Simulation summary

- barium radium strontium sulfide (BaRaSr4S6) (No. 12): hybrid DFT (HSE06) calculated Eg 3.27 eV
- zirconium aluminum carbide (Zr2AlC) (No. 166), in the unit cell of Zr2GaC: DFT (PBEsol) calculated Eg 0.00 eV
- Ge5Sn3 (No. 115): HISS calculated Eg 0.00 eV
- Mg3Te2S (Cc), -0.75% biaxial strain in the (001) plane: hybrid DFT (HSE06) calculated Eg 3.23 eV
- scandium aluminum nitride (Sc3AlN4) (No. 221), pressurized to 6 GPa: vdW-DF-C09 calculated Eg 0.29 eV
- Nb-Rh compound NbRh5 (No. 65), under biaxial strain of -1.2% in the (001) plane: hybrid DFT (HSE06) calculated Eg 0.00 eV
- Mg5Hg2S6Se (No. 44): hybrid DFT (HSE06) calculated Eg 1.77 eV
- Cu2CdPbSTe3 (No. 8): HISS (remark: doubtful) calculated Eg 0.48 eV